compound; case; method; remark; kinematic minimum of the He ion energy for producing the threshold recoil [eV]; kinematic minimum of the Ne ion energy for producing the threshold recoil [eV]; kinematic minimum of the Ar ion energy for producing the threshold recoil [eV]; kinematic minimum of the Kr ion energy for producing the threshold recoil [eV]; kinematic minimum of the Xe ion energy for producing the threshold recoil [eV]; electron beam energy at the knock-on threshold [keV]
initially adsorbate-free TiN(100) slab with F added at an areal density of 2.8 nm⁻²; recoil ejection of F from the surface, kick along the outward normal to the F atom, which has 1 F-Ti bond to the surface and is outermost, 0.71 nm² cell at 0 K; r2SCAN molecular dynamics; "not checked against measurements; the fragment may still share charge with the slab where its flight was stopped; from the kinematics of one elastic head-on hit from behind, so not a sputtering threshold"; 10.8; 6.21; 7.10; 10.3; 14.0; 51.2
hydrogen-terminated silicon (100)-(2×1) with singly capped dimer atoms and 6.8 × 10¹⁴ cm⁻² of chlorine in place of hydrogen; recoil ejection of Cl from the surface, kick along the outward normal to the Cl atom, which has 1 Cl-Si bond to the surface and is outermost, 1.18 nm² cell at 0 K; r2SCAN molecular dynamics; "this method missed its lab check on differences between elements' cohesive energies; from the kinematics of one elastic head-on hit from behind, so not a sputtering threshold"; 13.8; 5.43; 5.04; 6.01; 7.50; 75.6
chlorinated monoclinic HfO2(-111), with 2.3 terminal Cl and 6.9 bridging Cl per nm²; recoil ejection of Cl from the surface, kick along the outward normal to the Cl atom, which has 1 Cl-Hf bond to the surface and is outermost, 1.31 nm² cell at 0 K; r2SCAN molecular dynamics; "not checked against measurements; the fragment may still share charge with the slab where its flight was stopped; from the kinematics of one elastic head-on hit from behind, so not a sputtering threshold"; 14.2; 5.60; 5.20; 6.19; 7.73; 77.7
rearranged form of amorphous Si3N4 with F and NH; recoil ejection of N from the surface, kick along the outward normal to the N atom, which has 3 N-Si bonds to the surface and lies 1.35 Å below the highest atom, 1.16 nm² cell at 0 K; r2SCAN molecular dynamics; "not checked against measurements; a learned potential made the glass; from the kinematics of one elastic head-on hit from behind, so not a sputtering threshold"; 15.7; 11.2; 14.1; 22.1; 31.2; 65.2